OsRu$_3$Ba$_{11}$KH$_{24}$O$_3$F [Pm, no. 6] by r²SCAN → calculated VBM–CBM gap 2.3 eV
Al$_3$LaSi$_3$ [R$\bar{3}$, no. 148] by HSEsol → calculated VBM–CBM gap 0.0 eV
GaLiGe$_6$ [P6$_1$, no. 169] by r2SCAN+rVV10 → calculated VBM–CBM gap 0.9 eV
boron oxide (B$_2$O$_3$) [Imm2, no. 44] by HSE06 → calculated VBM–CBM gap 8.6 eV [observed: B2O3 (α, hexagonal, P3121): band gap = 9.0 eV]
ScYN$_2$ [R$\bar{3}$m, no. 166] by HSE06 → calculated VBM–CBM gap 0.9 eV
InZnSbTe [R3m, no. 160] by G0W0 with spin-orbit coupling → calculated VBM–CBM gap 0.9 eV
AgCuSc2Te4 [R3m, rhombohedral] by HSE06 → calculated VBM–CBM gap 1.0 eV
GaSO3Cl2F [P-1, #2] by r2SCAN0 → calculated VBM–CBM gap 7.4 eV